Computed values

Calculations on the reaction [C4H10O3P]H* + MoCl5 → [C4H10O3P]MoCl4* + HCl at a full inhibitor layer of butylphosphonic acid (bound by BuPO3H2 → PC4H10O3* + ½ H2; 5.4 per nm²) on clean (110) surface of tungsten (supercell area 1.48 nm², p$_{gas}$ = 10 Pa) with transition-state theory on r2SCAN+rVV10 (remark: not checked against measurements; each molecule is taken to wait as the bound ion; from a constrained structure, not a true saddle; with estimated vibrations) yield a log10 of the reactive uptake coefficient at 400 °C of -8.9.
With transition-state theory on optB88-vdW//r2SCAN+rVV10, we obtain for the reaction RuO4 → RuO3* + O* at a full inhibitor layer of pyrrole (bound by pyrrole → C4H4N* + ½ H2; 3.9 per nm²), less one molecule per cell, on TiN (100), bare (supercell area 1.78 nm², p$_{gas}$ = 10 Pa) (remark: not checked against measurements; an unconfirmed saddle; the inhibitors move aside, over an unknown barrier; with estimated vibrations) a log10 of the reactive uptake coefficient at 250 °C of 0.0.
Calculations on the gas-phase reaction Al(CH3CH(CH3)O)(CH3)2 + SiH3OH → Al(CH3CH(CH3)O)(OSiH3)(CH3) + CH4 (second reactant: a molecular model of a lone silanol, in its smallest model; surface modeled: silica) with transition-state theory with Eckart tunneling on ωB97M-V//ωB97X-D3(BJ) (remark: not checked against measurements; overstated, as the saddle lies below the reactants) yield a log10 of the per-collision reaction probability at 100 °C in the high-pressure limit of -4.3, a log10 of the per-collision reaction probability at 200 °C in the high-pressure limit of -4.8, a log10 of the per-collision reaction probability at 300 °C in the high-pressure limit of -5.1 and a log10 of the per-collision reaction probability at 400 °C in the high-pressure limit of -5.3.
Calculations on AlH(CH$_3$)$_2$ + SiH$_2$I$_2$ → Al(CH$_3$)$_2$I + SiH$_3$I (gas-phase ligand exchange) with transition-state theory with Eckart tunneling on ωB97M-V//ωB97X-D3(BJ) (remark: not checked against measurements; overstated, as the saddle lies below the reactants) yield a log10 of the per-collision reaction probability at 100 °C in the high-pressure limit of -6.0, a log10 of the per-collision reaction probability at 200 °C in the high-pressure limit of -5.9, a log10 of the per-collision reaction probability at 300 °C in the high-pressure limit of -5.8 and a log10 of the per-collision reaction probability at 400 °C in the high-pressure limit of -5.8.
With transition-state theory on r2SCAN+rVV10, we obtain for the reaction Mo(CO)6 → Mo(CO)5* + CO at a full inhibitor layer of iodoethane (bound by EtI + H* → C2H5* + HI; 4.5 per nm²) on amorphous Al2O3 with 7.2 OH per nm² (1.11 nm² cell, gas at 10 Pa) (remark: not checked against measurements; no saddle was found; one patch of a glass that a learned potential made; the products lie above the transition state; the slab has a lower form; with estimated vibrations) a log10 of the reactive uptake coefficient at 250 °C of -18.9.
Calculations on the reaction Mo(PhEt)2 → C16H19Mo* + H* (by C-H scission; Mo(PhEt)2 = bis(ethylbenzene)molybdenum) at a full inhibitor layer of (dimethylamino)trimethylsilane (bound by SiMe3(NMe2) → SiC5H14N* + ½ H2; 2.0 per nm²) on clean (110) surface of molybdenum (supercell area 1.54 nm², p$_{gas}$ = 10 Pa) with transition-state theory on optB88-vdW//r2SCAN+rVV10 (remark: not checked against measurements; a structure isn't fully relaxed; an unconfirmed saddle; with estimated vibrations) yield a log10 of the reactive uptake coefficient at 250 °C of -9.2.
Calculations on the reaction TiCl$_4$(g) + Si$_2$Cl$_6$(g) → Ti(SiCl$_3$)Cl$_3$(g) + SiCl$_4$(g) with transition-state theory with Eckart tunneling on ωB97M-V//ωB97X-D3(BJ) (remark: not checked against measurements) yield a log10 of the per-collision reaction probability at 100 °C in the high-pressure limit of -37.1, a log10 of the per-collision reaction probability at 200 °C in the high-pressure limit of -30.5, a log10 of the per-collision reaction probability at 300 °C in the high-pressure limit of -26.1 and a log10 of the per-collision reaction probability at 400 °C in the high-pressure limit of -23.1.
Calculations on the gas-phase oxygen transfer Ru(PhEt) + N2O → RuO(PhEt) + N2 (PhEt: ethylbenzene) with transition-state theory with Eckart tunneling on ωB97M-V//ωB97X-D3(BJ) (ωB97X-V for some structures) (remark: this method missed its lab check on rates; a lower saddle may exist; needs a change of spin, so may be far slower; overstated, as the saddle lies below the reactants) yield a log_10 P$_r$ (reaction probability per collision, triplet path, HPL, 100 °C) of -3.5, a log_10 P$_r$ (reaction probability per collision, triplet path, HPL, 200 °C) of -3.8, a log_10 P$_r$ (reaction probability per collision, triplet path, HPL, 300 °C) of -4.0 and a log_10 P$_r$ (reaction probability per collision, triplet path, HPL, 400 °C) of -4.2.
Calculations on the reaction RuO4 → RuO3* + O* at a full inhibitor layer of bis(dimethylamino)dimethylsilane (bound by SiMe2(NMe2)2 → SiC6H17N2* + ½ H2; 1.9 per nm²) on clean (0001) surface of ruthenium (supercell area 1.57 nm², p$_{gas}$ = 10 Pa) with transition-state theory on rev-vdW-DF2//r2SCAN+rVV10 (remark: not checked against measurements; from a constrained structure, not a true saddle; the inhibitors move aside, over an unknown barrier; with estimated vibrations) yield a log10 of the reactive uptake coefficient at 250 °C of 0.0.
With transition-state theory with Eckart tunneling on ωB97M-V//ωB97X-D3(BJ), we obtain for the gas-phase reaction HfCpCl3 + Si(NH2)(OSiH3)3 → Hf(NHSi(OSiH3)3)Cl3 + CpH (second reactant: a molecular model of an amino group on oxide; surface modeled: silicon oxynitride) (remark: not checked against measurements; another of the model's groups binds in the highest saddle, which may lie too low) a log10 of the per-collision reaction probability at 100 °C in the high-pressure limit of -20.2, a log10 of the per-collision reaction probability at 200 °C in the high-pressure limit of -17.9, a log10 of the per-collision reaction probability at 300 °C in the high-pressure limit of -16.4 and a log10 of the per-collision reaction probability at 400 °C in the high-pressure limit of -15.3.
With transition-state theory with Eckart tunneling on ωB97M-V//ωB97X-D3(BJ), we obtain for the gas-phase oxygen atom transfer reaction RhCl(PF3) + N2O → RhOCl(PF3) + N2 (remark: this method missed its lab check on rates) a log10 of the per-collision reaction probability at 100 °C in the high-pressure limit of -14.8, a log10 of the per-collision reaction probability at 200 °C in the high-pressure limit of -12.6, a log10 of the per-collision reaction probability at 300 °C in the high-pressure limit of -11.1 and a log10 of the per-collision reaction probability at 400 °C in the high-pressure limit of -10.0.
With transition-state theory with Eckart tunneling on ωB97M-V//ωB97X-D3(BJ), we obtain for the gas-phase protolysis TaF5 + (CH3)2NNH2 → Ta(CH3N(CH3)NH)F4 + HF (remark: this method missed its lab check on rates; the pair may be trapped as a complex) a log10 of the per-collision reaction probability at 100 °C in the high-pressure limit of -6.2, a log10 of the per-collision reaction probability at 200 °C in the high-pressure limit of -6.2, a log10 of the per-collision reaction probability at 300 °C in the high-pressure limit of -6.1 and a log10 of the per-collision reaction probability at 400 °C in the high-pressure limit of -6.0.
With transition-state theory with Eckart tunneling on ωB97M-V//ωB97X-D3(BJ), we obtain for the gas-phase abstraction Pt(MeCp)(CH3)3 + H → Pt(cyclo[C(CH2)CHCHCHCH])(CH3)3 + H2 (remark: not checked against measurements) a log10 of the per-collision reaction probability at 100 °C in the high-pressure limit of -5.9, a log10 of the per-collision reaction probability at 200 °C in the high-pressure limit of -5.2, a log10 of the per-collision reaction probability at 300 °C in the high-pressure limit of -4.7 and a log10 of the per-collision reaction probability at 400 °C in the high-pressure limit of -4.3.
Calculations on the gas-phase silylation reaction IrCl3 + Si2H6 → Ir(SiH3)Cl2 + SiH3Cl with transition-state theory with Eckart tunneling on ωB97M-V//ωB97X-D3(BJ) (remark: not checked against measurements; overstated, as the saddle lies below the reactants; strong spin-orbit coupling is left out) yield a log10 of the per-collision reaction probability at 100 °C in the high-pressure limit of 0.0, a log10 of the per-collision reaction probability at 200 °C in the high-pressure limit of -0.5, a log10 of the per-collision reaction probability at 300 °C in the high-pressure limit of -1.2 and a log10 of the per-collision reaction probability at 400 °C in the high-pressure limit of -1.8.
Calculations on the gas-phase addition reaction of WOCl$_4$ with HCl giving W(OH)Cl$_5$ with transition-state theory with Eckart tunneling on ωB97M-V//ωB97X-D3(BJ) (remark: not checked against measurements; may be far slower at low pressure) yield a log10 of the per-collision reaction probability at 100 °C in the high-pressure limit of -17.1, a log10 of the per-collision reaction probability at 200 °C in the high-pressure limit of -14.4, a log10 of the per-collision reaction probability at 300 °C in the high-pressure limit of -12.6 and a log10 of the per-collision reaction probability at 400 °C in the high-pressure limit of -11.3.
With transition-state theory with Eckart tunneling on ωB97M-V//ωB97X-D3(BJ), we obtain for the gas-phase reaction Si(CH3)3(NHSi(CH3)3) + SiH(NH2)3 → SiH(CH3)3 + Si(CH3)3(NHSi(NH2)3) (second reactant: a molecular model of a hydride on nitride; surface modeled: silicon nitride) (remark: not checked against measurements) a log10 of the per-collision reaction probability at 100 °C in the high-pressure limit of -26.8, a log10 of the per-collision reaction probability at 200 °C in the high-pressure limit of -22.9, a log10 of the per-collision reaction probability at 300 °C in the high-pressure limit of -20.3 and a log10 of the per-collision reaction probability at 400 °C in the high-pressure limit of -18.5.